PBEsol predicts that the Fe-Co-Ni compound Fe7Co5Ni2 (space group P2/m) (+1% biaxial strain in the (001) plane) has a cell length a of 6.435 angstrom, a b of 2.825 angstrom, a lattice constant c of 8.551 angstrom, a ρ of 8.616 g/cm³, an average nearest-neighbor distance of 2.414 angstrom and a shortest Co nearest-neighbour distance of 2.387 angstrom.